Calculated properties

| Compound | Case | Method | Remark | Exit energy of the reflected Ar [eV] | Reflected Ar energy as a percentage of its incident energy [%] |
|---|---|---|---|---|---|
| (0001) surface of graphite | one impact of a neutral 56 eV Ar atom, incident along the normal, aimed at a point 0.1 Å from the middle of the widest gap between the top atoms, on a line that passes 1.32 Å from C at the top and 1.36 Å from C at the top, slab at 0 K | r2SCAN molecular dynamics | not checked against measurements; the total energy wasn't well conserved; one trajectory, not a mean | 7.64 | 13.6 |